Crystal; Space group; Case; Method; Remark; Result
baddeleyite-type HfO₂; -; silicon incorporated on the hafnium sublattice neighboring interstitial oxygen (Si_Hf–Oᵢ), charge +1, spin 1/2, about C1 symmetry, nucleus: O with 1 O at 1.32 Å, 1 Si at 1.83 Å and 1 Hf at 2.68 Å, part of the defect and with the most spin; HSE; the sign means little, as η is near 1; "¹⁷O nuclear quadrupole coupling e²Qq/h 12.2 MHz; quadrupolar asymmetry parameter η_Q 0.99"
α-quartz SiO₂; -; aluminum incorporated on the silicon sublattice (Al_Si), charge 0, spin 1/2, about C1 symmetry, nucleus: O with 2 Si at 1.60 to 1.62 Å, 2.57 Å from the atom with the most spin; r2SCAN on HSE06 geometries; HSE06, which gave the structure, may spread the hole too far; "¹⁷O nuclear quadrupole coupling e²Qq/h -4.87 MHz; ∫(ρ↑ − ρ↓) dV over the atom's Voronoi cell 0.077 electrons"
HfZrO₄; No. 7; lanthanum incorporated on the zirconium sublattice (La_Zr), polar orthorhombic phase, Hf and Zr in alternate (001) planes, charge +2, spin 3/2, about C1 symmetry, nucleus: O with 2 Hf at 2.08 to 2.09 Å, 1 O at 2.29 Å and 1 La at 2.43 Å, 4.4 Å from the atom with the most spin; r2SCAN on HSE06 geometries; "a lower, rearranged state exists; the ground state is unsure; the defect's images may have set the spin's place"; "¹⁷O nuclear quadrupole coupling e²Qq/h -5.54 MHz; ∫(ρ↑ − ρ↓) dV over the atom's Voronoi cell 0.362 electrons"
InGaZnO₄; No. 10; antisite gallium on the zinc sublattice neighboring a zinc-site vacancy (Ga_Zn–V_Zn), Ga and Zn ordered in rows, charge 0, spin 1/2, about Cs symmetry, nucleus: O with 1 Zn at 2.02 Å and 3 In at 2.15 to 2.19 Å, 2.71 Å from the atom with the most spin; PBEsol on HSE06 geometries; "this charge is never the stable one; the sign means little, as η is near 1"; ¹⁷O nuclear quadrupole coupling e²Qq/h 0.61 MHz
corundum (Al₂O₃); -; interstitial aluminum (Alᵢ), charge +2, spin 1/2, about C3 symmetry, nucleus: O with 4 Al at 1.85 to 1.97 Å, 4.34 Å from the atom with the most spin, mean of 3 alike; r2SCAN on HSE06 geometries; this charge is never the stable one; "¹⁷O nuclear quadrupole coupling e²Qq/h 2.08 MHz; ∫(ρ↑ − ρ↓) dV over the atom's Voronoi cell 0.005 electrons"
zircon-type HfSiO₄; -; oxygen-site vacancy (V_O), charge +1, spin 1/2, about Cs symmetry, nucleus: O with 1 Si at 1.63 Å and 2 Hf at 2.14 to 2.22 Å, 3.47 Å from the atom with the most spin, mean of 2 alike; r2SCAN on HSE06 geometries; this charge is never the stable one; "¹⁷O nuclear quadrupole coupling e²Qq/h -2.31 MHz; ∫(ρ↑ − ρ↓) dV over the atom's Voronoi cell 0.027 electrons"
sinoite (Si₂N₂O); -; aluminum incorporated on the silicon sublattice neighboring a nitrogen-site vacancy (Al_Si–V_N), charge -1, spin 1/2, about C1 symmetry, nucleus: O with 2 Si at 1.62 to 1.65 Å, 1.65 Å from the atom with the most spin; r2SCAN on HSE06 geometries; -; "¹⁷O nuclear quadrupole coupling e²Qq/h -4.87 MHz; ∫(ρ↑ − ρ↓) dV over the atom's Voronoi cell 0.035 electrons"
beta-Ga₂O₃; -; oxygen-site vacancy (V_O), charge +1, spin 1/2, on the O site with 3 Ga at a mean 1.91 Å, about Cs symmetry, nucleus: O with 3 Ga at 1.84 to 1.96 Å, 3.55 Å from the atom with the most spin, mean of 2 alike; r2SCAN on HSE06 geometries; this charge is never the stable one; "¹⁷O nuclear quadrupole coupling e²Qq/h 5.59 MHz; ∫(ρ↑ − ρ↓) dV over the atom's Voronoi cell 0.014 electrons"
m-ZrO₂; -; oxygen-site vacancy neighboring an oxygen-site vacancy (V_O–V_O), charge +1, spin 1/2, on the O site with 4 Zr at a mean 2.21 Å and the O site with 3 Zr at a mean 2.09 Å, about C1 symmetry, nucleus: O with 4 Zr at 2.14 to 2.30 Å, 6.09 Å from the atom with the most spin; r2SCAN on HSE06 geometries; -; "¹⁷O nuclear quadrupole coupling e²Qq/h -0.99 MHz; ∫(ρ↑ − ρ↓) dV over the atom's Voronoi cell 0.011 electrons"
zincite (ZnO); -; copper incorporated on the zinc sublattice (Cu_Zn), charge +1, spin 1, about C1 symmetry, nucleus: O with 1 Cu at 1.88 Å and 3 Zn at 2.00 to 2.05 Å, 1.88 Å from the atom with the most spin; r2SCAN on HSE06 geometries; -; "¹⁷O nuclear quadrupole coupling e²Qq/h -2.50 MHz; ∫(ρ↑ − ρ↓) dV over the atom's Voronoi cell 0.183 electrons"
rutile (TiO₂); -; fluorine incorporated on the oxygen sublattice (F_O), charge 0, spin 1/2, about Cs symmetry, nucleus: O with 3 Ti at 1.88 to 1.98 Å, 1.98 Å from the atom with the most spin; PBEsol on HSE06 geometries; the sign means little, as η is near 1; ¹⁷O nuclear quadrupole coupling e²Qq/h 0.90 MHz